trigonal ZnSb2 (No. 164)
functional: HSEsol
computed band gap: 0.0 eV

tetragonal Sc5Ag4Li (No. 123)
functional: DFT-PBEsol
bulk modulus: 71 GPa

monoclinic V4AgAuS8 (No. 8), pressure: 3 GPa
functional: SevenNet-0 (machine-learned potential)
volume: 18 Å³/atom

orthorhombic BaSrHfS4 (No. 65), biaxially strained by -0.5% in the (001) plane
functional: vdW-DF3-opt2
remark: doubtful
electron effective mass: 0.25 m_e

YRh2Al2 (I4/mmm)
functional: DFT-PBEsol
remark: without LO-TO splitting
highest zone-center phonon: 359 cm-1

monoclinic TiMo3SSe7 (No. 8)
functional: r2SCAN+D3(BJ)
lattice constant a: 26.16 Å
lattice constant b: 3.317 Å
lattice constant c: 5.784 Å
density: 6.245 g/cm³
mean distance to the nearest neighbour: 2.495 Å
β of the conventional cell: 102.8 °

triclinic C4Br4S3 (No. 2)
functional: r2SCAN+D3(BJ)
volume: 23 Å³/atom

rhombohedral Nb5C4N (No. 166), pressure: 5 GPa
functional: DFT-r2SCAN
change in volume: -1.556 %